Q: What does rev-vdW-DF2 give for the reaction Rh(EtCp)(CO)2* → Rh(cyclo[C(CHCH3)CHCHCHCH])(CO)2* + H* on Rh(111) precovered with 1.3 (EtCp) per nm² (supercell area of 1.57 nm²) (remark: this method missed its lab check on clean surfaces' barriers)?
A: The intrinsic activation energy of the surface step, from the adsorbed reactant is 0.58 eV and the ETS relative to the gas-phase reactant is -2.86 eV.

Q: What does optB88-vdW//rev-vdW-DF2 give for the decomposition of WO2Cl2* to WOCl2* + O* over silicon-terminated tetragonal WSi2(112) with preadsorbed chlorine (8.0 atoms/nm²) (supercell area of 1.24 nm²) (remark: the same calculation in rev-vdW-DF2 missed its lab check on clean surfaces' barriers; the surface itself rearranges; the layer rearranges into a higher form than its reference, and a lower one may exist; an adsorbed state may be short-lived; the layer has a lower arrangement that the search missed; may include a further rebuilding of the surface)?
A: The intrinsic activation energy of the surface step, from the adsorbed reactant is 0.76 eV.

Q: What does RPBE//rev-vdW-DF2 give for the SiCl-elimination step cyclo[CH(SiCl)CHCHCHCH]* → (Cp)* + SiCl* on a Sc/Si-terminated ScSi(010) slab (cell axes ordered c < a < b) (remark: the path may rise further; only an estimate, as no saddle converged)?
A: The intrinsic activation energy of the surface step, from the adsorbed reactant is 0.58 eV.

Q: What does optB88-vdW//rev-vdW-DF2 give for the reaction H2* → 2 H* on Mo(321) precovered with 7.2 Br per nm² (1.11 nm² cell) (remark: the same calculation in rev-vdW-DF2 missed its lab check on clean surfaces' barriers)?
A: The intrinsic activation energy of the surface step, from the adsorbed reactant is 0.14 eV, the reverse activation barrier from the separately adsorbed products is 1.39 eV, the ETS relative to the gas-phase reactant is -0.04 eV and the ΔEa,app (covered − clean), with gas-phase reference states is 0.32 eV.

Task: estimate the RPBE//rev-vdW-DF2 result for the reaction HI* → H* + I* on Si-terminated ZrSi2(021) (axes c < a < b) (remark: the saddle is mainly another motion than the bond's breaking).
Answer: intrinsic activation energy of the surface step, from the adsorbed reactant 0.21 eV and ETS relative to the gas-phase reactant 0.23 eV

Task: estimate the RPBE//rev-vdW-DF2 result for the reaction Si2Cl6* → 2 SiCl3* on Ni/Si-terminated NiSi(111) precovered with 1.9 dmap per nm² (1.54 nm² cell, dmap: 1-dimethylamino-2-propoxide) (remark: the layer has a lower arrangement that the search missed; only an estimate, as no saddle converged; the reactant is unbound in this method, so this means little).
Answer: intrinsic activation energy of the surface step, from the adsorbed reactant 2.44 eV

Q: What does RPBE//rev-vdW-DF2 give for the reaction Ru(C2H5)Cp(CO)2* → RuCp(CO)2* + C2H5* on Ru(0001) precovered with 7.5 NH per nm² (supercell area of 1.59 nm²) (remark: the layer has a lower arrangement that the search missed; the reactant is unbound in this method, so this means little)?
A: The intrinsic activation energy of the surface step, from the adsorbed reactant is 1.27 eV.

Task: estimate the optB88-vdW//rev-vdW-DF2 result for conversion of Hf(N(CH3)2)2(NH3)* to Hf(N(CH3)2)2* + NH3* on the Hf/N-terminated (100) facet of HfN (remark: the same calculation in rev-vdW-DF2 missed its lab check; only an estimate, as no saddle converged).
Answer: intrinsic activation energy of the surface step, from the adsorbed reactant 0.87 eV

Q: What does RPBE//rev-vdW-DF2 give for the reaction AlH3(N(CH3)3)* → AlH3* + N(CH3)3* on Al/Ni-terminated NiAl(110) precovered with 3.0 (EtCp) per nm² (supercell area of 1.64 nm²) (remark: the layer rearranges into a higher form than its reference, and a lower one may exist; only an estimate, as no saddle converged)?
A: The intrinsic activation energy of the surface step, from the adsorbed reactant is 0.94 eV.

Q: What does rev-vdW-DF2 give for dissociation of adsorbed AlH(CH3)2 into Al(CH3)2* and H* on Al-terminated RuAl(100) bearing 1.9 PF3 per nm² (supercell area of 1.07 nm²) (remark: this method missed its lab check on clean surfaces' barriers; it may split as it lands)?
A: The intrinsic activation energy of the surface step, from the adsorbed reactant is 0.91 eV.

Q: What does optB88-vdW//rev-vdW-DF2 give for Ti(CH3)2(ads) → Ti(CH2)(CH3)(ads) + H(ads) on Ti5Si3(0001) with mixed Si/Ti termination (remark: the same calculation in rev-vdW-DF2 missed its lab check; the program warned about an electronic state)?
A: The intrinsic activation energy of the surface step, from the adsorbed reactant is 0.74 eV.

Q: What does RPBE//rev-vdW-DF2 give for N2O(a) → N2(a) + O(a) on the Pt(111) facet (remark: the reactant is unbound in this method, so this means little)?
A: The intrinsic activation energy of the surface step, from the adsorbed reactant is 0.75 eV.

Task: estimate the rev-vdW-DF2 result for BF3(a) → BF2(a) + F(a) on the Ir(100) facet (remark: this method missed its lab check).
Answer: intrinsic activation energy of the surface step, from the adsorbed reactant 0.67 eV and ETS relative to the gas-phase reactant 0.47 eV

Task: estimate the rev-vdW-DF2 result for the reaction Al(N(CH3)2)3* → Al(N(CH3)2)2* + N(CH3)2* on Al-terminated Ni2Al3(10-11) (remark: this method missed its lab check).
Answer: intrinsic activation energy of the surface step, from the adsorbed reactant 0.89 eV and ETS relative to the gas-phase reactant -2.27 eV

Task: estimate the optB88-vdW//rev-vdW-DF2 result for the reaction Ti(CH3)2Cp2* → Ti(CH3)Cp2* + CH3* on Si-terminated C54-TiSi2(111) precovered with 17.6 Ti per nm² (supercell area of 1.82 nm²) (remark: the same calculation in rev-vdW-DF2 missed its lab check on clean surfaces' barriers; the program warned about an electronic state; it may split as it lands; a lower path, on which other bonds change too, may exist; only an estimate, as no saddle converged).
Answer: intrinsic activation energy of the surface step, from the adsorbed reactant 0.45 eV

Q: What does optB88-vdW//rev-vdW-DF2 give for the dissociation of adsorbed Al(N(CH3)2)2Br into adsorbed Al(N(CH3)2)2 and adsorbed Br on Al-terminated D0₂₃-ZrAl3(110) (remark: the same calculation in rev-vdW-DF2 missed its lab check)?
A: The intrinsic activation energy of the surface step, from the adsorbed reactant is 0.22 eV and the ETS relative to the gas-phase reactant is -2.83 eV.

Task: estimate the rev-vdW-DF2 result for CH3NC(CH)N* → CH3NCCH* + N* on Al/Cu-terminated θ-CuAl2(101) (remark: this method missed its lab check; the surface itself rearranges).
Answer: intrinsic activation energy of the surface step, from the adsorbed reactant 1.18 eV

Task: estimate the optB88-vdW//rev-vdW-DF2 result for the reaction CH3O* → HCHO* + H* on Si-terminated Mo5Si3(110) (remark: the same calculation in rev-vdW-DF2 missed its lab check).
Answer: intrinsic activation energy of the surface step, from the adsorbed reactant 1.58 eV

Task: estimate the rev-vdW-DF2 result for the reaction Mo((CH3)3CN)2(N(CH3)2)2* → Mo((CH3)3CN)2(CH3NCH2)(N(CH3)2)* + H* on Si-terminated tetragonal MoSi2(112) precovered with 4.8 Cl per nm² (1.65 nm² cell) (remark: this method missed its lab check on clean surfaces' barriers; the surface itself rearranges; the layer rearranges into a higher form than its reference, and a lower one may exist).
Answer: intrinsic activation energy of the surface step, from the adsorbed reactant 1.54 eV

Q: What does rev-vdW-DF2 give for the reaction CH3CH2CH2CH3* → CH3CH2CH2CH2* + H* on Co/Si-terminated CoSi2(110) (remark: this method missed its lab check)?
A: The intrinsic activation energy of the surface step, from the adsorbed reactant is 1.00 eV and the ETS relative to the gas-phase reactant is 0.55 eV.

Task: estimate the rev-vdW-DF2 result for Mo(NH3)P(PF3)* → Mo(NH3)P* + PF3* on the Mo/N-terminated β-Mo2N(001) surface (remark: this method missed its lab check; only an estimate, as no saddle converged; further bonds break past the saddle; the top lies below the separated reactants or products).
Answer: intrinsic activation energy of the surface step, from the adsorbed reactant 0.15 eV